Calculated properties

interstitial O near the interface of SiO2 on the polar faces of 4H-SiC (0.6 Å into the amorphous SiO2 from interface 2, the C face, (000-1), of 4H-SiC against SiO2, bonded to 1 C + 2 Si at charge +2, bonded to 2 Si at charge -2) was studied in TASK (remark: one site in one model; shallow levels aren't counted), where its stable charge state q at E_F = E_V (4H-SiC) equals 0.00 e and its lowest-formation-energy charge state at the 4H-SiC conduction band minimum equals -2 e.